DFT results

## ZrMo3S8 [Imm2], -2% biaxial strain in the (010) plane
r2SCAN+D3(BJ) results
longest distance from S to its first shell of neighbours: 2.547 Å
strain normal to the (010) plane: 0.802 %

## MnHg3Se4 [P-43m, No. 215], AFM stacking of FM (001) layers
DFT (PBEsol) results
volume: 27.5 Å³/atom

## PdAuIn4 [P4/mmm, No. 123]
DFT (PBEsol) results
formation energy: -0.33 eV/atom

## PdB [I4_1/amd, No. 141]
PBEsol+DMFT results
largest lasting moment of a d shell in the paramagnet: 0.000 μB
largest instantaneous moment of a d shell: 0.850 μB
mass enhancement of the quasiparticles: 1.033

## NdS3 [Cmcm, No. 63]
BEEF-vdW results
magnetic moment: 0.73 μB/atom

## Cr7Ga3 [C2/m, No. 12]
r2SCAN meta-GGA results
remark: doubtful
calculated band gap: 0.00 eV

## C6Br6 [P2_1/c, No. 14], -1.5% equibiaxial strain in (100)
r2SCAN+D3(BJ) results
calculated smallest direct gap: 2.695 eV

## Ta2Ir12AlGa [I4/mmm, No. 139]
MVS results
density of states within about 0.4 eV of the Fermi level: 0.558 states/eV per atom